We ran r2SCAN+U shifted to the HSE06 gap on Cs2LiCeI6 (Fm-3m) and found that its refractive index in the long-wavelength limit is 1.80, its high-frequency dielectric constant is 3.23, its real part of the complex refractive index at 589 nm is 1.84, its V<sub>d</sub> is 31, its lowest photon energy with direct absorption coefficient α<sub>dir</sub> ≥ 1 μm⁻¹ is 4.55 eV and its calculated optical absorption onset relative to E<sub>g</sub> is 0.51 eV.